Computed values

Mg3Sr4 in I4/mmm | r²SCAN | plasma frequency: 3.43 eV | rms Fermi velocity: 4.63 ×10⁵ m/s | resistivity times mean free path: 21.2 ×10⁻¹⁶ Ω m² | lowest plasma frequency: 3.42 eV | highest plasma frequency: 3.44 eV | resistivity times mean free path along best axis: 19.7 ×10⁻¹⁶ Ω m²
Fe2La2Si2C in C2/m | r²SCAN | plasma frequency: 0.95 eV | rms Fermi velocity: 1.89 ×10⁵ m/s | resistivity times mean free path: 116 ×10⁻¹⁶ Ω m² | lowest plasma frequency: 0.82 eV | highest plasma frequency: 1.04 eV | resistivity times mean free path along best axis: 99.0 ×10⁻¹⁶ Ω m²
InCu2Yb2 in P4/mbm | r²SCAN | plasma frequency: 3.57 eV | rms Fermi velocity: 3.47 ×10⁵ m/s | resistivity times mean free path: 14.8 ×10⁻¹⁶ Ω m² | lowest plasma frequency: 3.49 eV | highest plasma frequency: 3.73 eV | resistivity times mean free path along best axis: 13.9 ×10⁻¹⁶ Ω m²
Bi4InSe7 in P-3m1 | r²SCAN+rVV10 | plasma frequency: 1.52 eV | rms Fermi velocity: 1.87 ×10⁵ m/s | resistivity times mean free path: 43.7 ×10⁻¹⁶ Ω m² | lowest plasma frequency: 0.62 eV | highest plasma frequency: 1.80 eV | resistivity times mean free path along best axis: 31.8 ×10⁻¹⁶ Ω m²
ZnCuRhSr in R3m | r²SCAN | plasma frequency: 4.50 eV | rms Fermi velocity: 6.71 ×10⁵ m/s | resistivity times mean free path: 16.9 ×10⁻¹⁶ Ω m² | lowest plasma frequency: 3.17 eV | highest plasma frequency: 5.03 eV | resistivity times mean free path along best axis: 13.7 ×10⁻¹⁶ Ω m²
Ba2Mg3In5 in P-4m2 | r²SCAN | plasma frequency: 3.90 eV | rms Fermi velocity: 6.83 ×10⁵ m/s | resistivity times mean free path: 22.9 ×10⁻¹⁶ Ω m² | lowest plasma frequency: 3.17 eV | highest plasma frequency: 4.22 eV | resistivity times mean free path along best axis: 20.0 ×10⁻¹⁶ Ω m²
La4Zn3 in R-3m | r²SCAN | plasma frequency: 3.14 eV | rms Fermi velocity: 2.99 ×10⁵ m/s | resistivity times mean free path: 16.5 ×10⁻¹⁶ Ω m² | lowest plasma frequency: 3.09 eV | highest plasma frequency: 3.16 eV | resistivity times mean free path along best axis: 15.9 ×10⁻¹⁶ Ω m²
LiBaUTe3 in Cmcm | r²SCAN+rVV10 | plasma frequency: 0.29 eV | rms Fermi velocity: 2.00 ×10⁵ m/s | lowest plasma frequency: 0.15 eV | highest plasma frequency: 0.45 eV | resistivity times mean free path along best axis: 626 ×10⁻¹⁶ Ω m² | spin polarisation of current: 100 %